DFT results

Sn₂Pt₄YCa in #187, neutral Pt-site vacancy (next to 1 Ca, 4 Pt, 3 Sn and 3 Y), 32-atom cell by HSE06 hybrid DFT => electronic density of states near the Fermi level (within about 0.4 eV) 0.420 states/eV per atom
CuGe in #194, neutral Ge-site vacancy, 32-atom cell by BEEF-vdW => electronic density of states near the Fermi level (within about 0.4 eV) 0.335 states/eV per atom
orthorhombic copper germanium selenide, Se-site Br (next to 2 Cu and 2 Ge), 1 in 15 by HISS (remark: doubtful: a missing or small moment may come from starting with too little spin, or none) => electronic density of states near the Fermi level (within about 0.4 eV) 0.143 states/eV per atom
Al₂TaHf₃C₂ in #156, Hf-site Zr (site 2 of 3), 1 in 12 by GGA-PBEsol => electronic density of states near the Fermi level (within about 0.4 eV) 0.335 states/eV per atom
CuTi₆Se₂ in #189 by HSE06 hybrid DFT => electronic density of states near the Fermi level (within about 0.4 eV) 0.408 states/eV per atom
WTa₃S₆Se₂ in #44, neutral Se-site vacancy, 24-atom cell by r2SCAN+D3(BJ) => electronic density of states near the Fermi level (within about 0.4 eV) 0.329 states/eV per atom
Fe₆YSi₆ in #191, Si-site Ge (site 2 of 3), 1 in 18 by GGA-PBEsol => electronic density of states near the Fermi level (within about 0.4 eV) 0.800 states/eV per atom, spin polarization near E_F -48.25 %, cell spin magnetic moment 19.55 Bohr magnetons, largest single-site spin moment (m_max) 1.215 Bohr magnetons
Sn₄Ga₂In₅ in #12, Sn-site Ge (8-fold site), 1 in 12 by MS-B86bl => electronic density of states near the Fermi level (within about 0.4 eV) 0.457 states/eV per atom
W₅V₄ in #139, neutral vanadium on the W site (14-fold site), 27-atom cell by GGA-PBEsol => electronic density of states near the Fermi level (within about 0.4 eV) 0.881 states/eV per atom
NiRuSi in #62 by r2SCAN+rVV10 => electronic density of states near the Fermi level (within about 0.4 eV) 0.762 states/eV per atom
Al₂Ni₆Y₃ in #229, Y-site Hf, 1 in 12 by GGA-PBEsol => electronic density of states near the Fermi level (within about 0.4 eV) 0.675 states/eV per atom
Pt5InBi in P4/mmm, Sb substituting for Bi, 1 in 4 by GGA-PBEsol => electronic density of states near the Fermi level (within about 0.4 eV) 0.356 states/eV per atom
YPt4GaAl2 in R-3m, Zn substituting for Ga, 1 in 4 by GGA-PBEsol => electronic density of states near the Fermi level (within about 0.4 eV) 0.278 states/eV per atom
Hf2MoFe3 in R-3m, neutral Mo-on-Fe antisite, 24-atom cell by GGA-PBEsol (remark: not the ground state) => electronic density of states near the Fermi level (within about 0.4 eV) 1.042 states/eV per atom, spin polarization near E_F -13.27 %, cell spin magnetic moment 6.469 Bohr magnetons, largest single-site spin moment (m_max) 0.866 Bohr magnetons
Rh4NiSi2 in R-3m by HSE12s => electronic density of states near the Fermi level (within about 0.4 eV) 0.501 states/eV per atom
Ga₃V₅ in #69, neutral vanadium-site vacancy (11-fold site), 32-atom cell by r2SCAN meta-GGA => electronic density of states near the Fermi level (within about 0.4 eV) 0.685 states/eV per atom
ordered Hf₁.₅Zr₁.₅Co₂Si₃ in #38, Co-site Ni (site 2 of 2), 1 in 12 by r2SCAN meta-GGA => electronic density of states near the Fermi level (within about 0.4 eV) 0.683 states/eV per atom
Sc₂NS in #194, neutral N on the S site, 32-atom cell by TM => electronic density of states near the Fermi level (within about 0.4 eV) 0.341 states/eV per atom
Al₇Ni₂Co₅ in #12 by r2SCAN meta-GGA => electronic density of states near the Fermi level (within about 0.4 eV) 0.333 states/eV per atom, spin polarization near E_F 36.26 %, largest single-site spin moment (m_max) 0.804 Bohr magnetons
WV₂ in #194, neutral vanadium-site vacancy (site 2 of 2), 36-atom cell by HISS => electronic density of states near the Fermi level (within about 0.4 eV) 0.432 states/eV per atom
Cu₂Pd₆Ge in #12 by r2SCAN meta-GGA => electronic density of states near the Fermi level (within about 0.4 eV) 0.518 states/eV per atom
BiSc₅Te₄ in #71, neutral interstitial N atom, 30-atom cell by GGA-PBEsol => electronic density of states near the Fermi level (within about 0.4 eV) 0.591 states/eV per atom
Cu₄La₂MgSi₃ in #115 by BEEF-vdW => electronic density of states near the Fermi level (within about 0.4 eV) 0.449 states/eV per atom
TaHfC₂ in #166, neutral interstitial H atom, 28-atom cell by LAK => electronic density of states near the Fermi level (within about 0.4 eV) 0.241 states/eV per atom